1. K3TaPo3Se (space group R3m): r2SCAN+rVV10 m_h* (ab plane) 0.45 mₑ, c-axis hole effective mass 1.5 mₑ
2. PdNiLiF6 (space group #102): r2SCAN+U mean atomic volume 11.3 Å³ per atom
3. LiAgZrF6 (space group P-31c): r2SCAN meta-GGA E(VB) − E(VB−1) 0.00 eV
4. GaRh3CaSi (space group #187): r2SCAN meta-GGA plasma energy 5.48 eV, rms band velocity at the Fermi level 6.71 ×10⁵ m/s, λ × ρ_0 12.0 ×10⁻¹⁶ Ω m², ħω_p,min 2.89 eV, ħω_p (max) 8.56 eV, product of resistivity and electron mean free path along the most favourable axis 5.24 ×10⁻¹⁶ Ω m²